{"formula": "OH-terminated monoclinic HfO₂(-111) (2.3 terminal and 2.3 bridging OH nm⁻²)", "case": "reaction O-H* + RuO4 → O-RuO3(OH)*, supercell area 1.31 nm², p_gas = 10 Pa", "xc": "transition-state theory on HSE06-D3(BJ)//r2SCAN+rVV10", "remark": "r2SCAN+rVV10 missed its lab check on sticking probabilities; a lower path may exist; other bonds change too; the reference surface relaxed to a lower form; the surface rearranged as it relaxed", "log10 of the reverse rate constant in s⁻¹ at 250 °C": 6.6}
{"formula": "clean TiC(100) surface", "case": "reaction C4H9S* → C4H9* + S* at a full inhibitor layer of butanethiol (bound by BuSH → C4H9S* + H*; 2.5 per nm²), simulation cell cross-section 1.21 nm²", "xc": "r2SCAN+rVV10", "QTAIM charge of the reacting Ti atom at the transition state [e]": 1.77, "QTAIM charge of the reacting C atom at the transition state [e]": -0.11, "QTAIM charge of the reacting S atom at the transition state [e]": -0.38}
{"formula": "α-cristobalite SiO₂(101) slab terminated with OCH₃ at 4.9 groups/nm²", "case": "reaction MoCl5 → MoCl4* + Cl* (opening one of the surface's Si-O bonds), simulation cell cross-section 1.63 nm²", "xc": "HSE06-D3(BJ)//r2SCAN+rVV10", "remark": "r2SCAN+rVV10 missed its lab check on barriers; a lower path may exist", "activation energy from the adsorbed state [eV]": 3.07, "TS energy relative to separated reactants [eV]": 2.25}
{"formula": "bare tungsten(110)", "case": "reaction SiMe2(tBu)(NMe2) → SiMe2(tBu)* + NMe2* (SiMe2(tBu)(NMe2) = (tert-butyl)(dimethylamino)dimethylsilane), simulation cell cross-section 1.13 nm²", "xc": "r2SCAN+rVV10", "lower bound on the imaginary frequency of the transition state [cm^-1]": 85}
{"formula": "bare ruthenium(0001)", "case": "reaction Hf(NMe2)4 → C8H23HfN4* + H* (by C-H scission; Hf(NMe2)4 = tetrakis(dimethylamido)hafnium) at a full inhibitor layer of CF3C2H4SH (bound by CF3C2H4SH → C3H4SF3* + ½ H2; 5.7 per nm²), simulation cell cross-section 1.57 nm²", "xc": "r2SCAN+rVV10", "remark": "not checked against measurements; a surface atom is drawn up, over an unknown barrier; from a constrained structure, not a true saddle", "TS energy relative to separated reactants [eV]": 4.73, "activation energy from the adsorbed state [eV]": 5.27, "transition-state destabilization by the inhibitor (positive if raised), inhibited minus uninhibited surface at their respective best sites [eV]": 8.31}
{"formula": "clean TiN(100) surface", "case": "RuO4 adsorbed on a full inhibitor layer of 1-hexyne (bound by BuCCH → C6H9* + ½ H2; 5.6 per nm²), simulation cell cross-section 1.78 nm²", "xc": "rev-vdW-DF2//r2SCAN+rVV10", "remark": "not checked against measurements; it binds more strongly between the inhibitors; its electronic state is in doubt; the adsorbed precursor is ionized, so this holds only at about one per cell", "non-dissociative adsorption energy (negative if bound) [eV]": -0.69}
{"formula": "bare copper(111)", "case": "reaction Hf(NMe2)4 → C8H23HfN4* + H* (by C-H scission; Hf(NMe2)4 = tetrakis(dimethylamido)hafnium) at a full inhibitor layer of isopropanol (bound by iPrOH → C3H7O* + ½ H2; 3.4 per nm²), supercell area 1.48 nm², p_gas = 10 Pa", "xc": "transition-state theory on optB88-vdW//r2SCAN+rVV10", "remark": "not checked against measurements; assumes that the H is carried off; with estimated vibrations", "log10 of the net rate per site in s⁻¹ at 150 °C, ignoring competing reactions": -11.8, "log10 of the net rate per site in s⁻¹ at 250 °C, ignoring competing reactions": -10.6, "log10 of the net rate per site in s⁻¹ at 350 °C, ignoring competing reactions": -9.8}
{"formula": "amorphous Al₂O₃ with 7.2×10¹⁴ OH/cm²", "case": "reaction O-H* + MoO2Cl2 → O-MoO2Cl* + HCl at a full inhibitor layer of (dimethylamino)dimethyl(octyl)silane (bound by SiMe2(nOct)(NMe2) + H* → SiC10H23* + C2H7N; 2.7 per nm²), less one molecule per cell,, simulation cell cross-section 1.11 nm²", "xc": "ωB97M-V//r2SCAN+rVV10", "remark": "not checked against measurements; one patch of a glass that a learned potential made; the slab has a lower form; the top may be a constrained point on the way into the layer", "TS energy relative to separated reactants [eV]": -0.39}
{"formula": "bare molybdenum(110)", "case": "reaction C4H10N* + H2 → BuNH2 + H* at a full inhibitor layer of butylamine (bound by BuNH2 → C4H10N* + ½ H2; 5.9 per nm²), supercell area 1.54 nm², p_gas = 10 Pa", "xc": "transition-state theory on optB88-vdW//r2SCAN+rVV10", "remark": "r2SCAN+rVV10 missed its lab check on layers' densities and losses", "Arrhenius activation energy for product desorption into the gas phase at 250 °C [eV]": 1.20, "decadic logarithm of the rate constant for release of the gaseous product from the surface in s⁻¹ at 250 °C": 6.5}